Computed values

When VIrAl₂ (space group Fm-3m) is calculated with PBEsol, the a is 6.044 Å, the D_calc is 8.939 g/cm3, the average distance from each atom to its closest neighbor is 2.617 Å and the smallest interatomic separation is 2.617 Å.
We ran HSE06 on the (100) surface of RhCuSe₄ (space group P2/m) (4.8 Å thick film) and found that its calculated band gap is 0.00 eV.
When LaCuO3 (space group R-3c) is calculated with AM05, the N(E) within ~0.4 eV of EF is 0.268 states/eV per atom.
We ran r2SCAN on Au(Pt) in Mn₂PtNi₅ (space group Pbam) (sublattice concentration 1/4) and found that its a is 5.137 Å, its unit cell dimension b is 10.28 Å, its unit cell dimension c is 3.623 Å, its avg. dopant–NN distance (12 neighbors) is 2.614 Å and its volumetric strain based on volume per atom is 0.461 %.
When MnNiSe₄ (space group C2/m) is calculated with rev-vdW-DF2, the heat of formation is -0.36 eV/atom.
When CuCdAlTe₃ (space group Cm) is calculated with HISS, the calculated direct band gap is 1.868 eV.
When the (311) surface of gamma′-Pt₃Al (5.8 Å thick film) is calculated with MACE-MPA-0 (machine-learned potential) (remark: doubtful: the cells may differ in a second way, such as a distortion that only some of them made, so their differences needn't come from the stated change), the specific surface energy is 1.89 J m⁻².
We ran rigid-ion Morse (force field) on Al4Zr2TiO12 (space group R-3) and found that its Debye temperature derived from elastic moduli is 795.1 K.
We ran LDA on Cl substituting for S (site 3 of 4) in CuPbAsS3 (space group Pmn21) (1 in 12) and found that its total spin moment per cell is 1 Bohr magnetons and its largest local spin magnetic moment μ_spin is 0.575 Bohr magnetons.
When Mg₁₃Mn (space group C2/m) is calculated with PBEsol (remark: not the ground state), the lowest zone-centre optic mode frequency (negative when imaginary) is 86.13 cm^-1.
We ran HSE06 on the (110) surface of FePd₂Cu (space group P4/mmm) (5.8 Å thick film) (remark: doubtful: the cells may be in different spin or electronic states, so their differences needn't come from the stated change) and found that its N(E) within ~0.2 eV of EF is 0.226 states/eV per atom and its spin polarization around the Fermi energy is -22.99 %.
We ran r2SCAN+D3(BJ)-ATM on neutral Zn(Si) (5-fold site) in CaZn₄Si₃ (space group P4/mmm) (32-atom host supercell, chemical potentials taken from the elemental phases) and found that its formation energy E_f is -0.03 eV.
We ran PBEsol on Ti₂GaSnGe₂ (space group P1) and found that its volume per atom is 16.8 Å3/atom.
When neutral Va(In) (site 7 of 8) in In₈N₅As₃ (space group P3m1) (periodic cell with 48 atoms) is calculated with PBEsol (remark: doubtful), the N(E) within ~0.4 eV of EF is 0.167 states/eV per atom.
When a two-dimensional crystal of HfZrS₂Se₂ (space group C2/m) (5L) is calculated with r2SCAN+rVV10, the calculated band gap is 0.97 eV.
When Cd(In) (7-fold site) in Pt₃In₄ (space group R-3m) (sublattice concentration 1/16) is calculated with HSE06, the substitution energy is 0.44 eV.